- La₂B₃C₂ (space group Cmmm): r²SCAN interband part of Im ε(ω) at a photon energy of 3 eV 7.3, interband part of Im ε(ω) at a photon energy of 5 eV 5.2